triclinic Ta2VF12 (P-1); r2SCAN+U+rVV10; net magnetization 0.20 μB/atom
Na4HgP2 (R-3m); r2SCAN+rVV10; energy above the hull (EAH) 0.0 meV/atom; cohesive energy per atom 2.22 eV per atom; mass per unit volume 3.27 g/cm³; heat of formation with spin-orbit effects included -0.462 eV per atom
orthorhombic La2PdAuZn4 (Amm2); r²SCAN; bulk modulus 81 GPa
Pu2O3 (Ia-3); r²SCAN; unsigned on-site spin magnetic moment (Pu, w/ SOC) 4.14 μB; total spin magnetization with SOC 9.70 μB per formula unit